Calculated properties

We ran r2SCAN+D3(BJ) on SnGeSi2O8 [Immm] (remark: doubtful: it includes the strain energy of another functional's geometry) and found that its mixing enthalpy with respect to Cmmm GeSiO4 and Cmmm SnSiO4 is 23.44 meV atom⁻¹.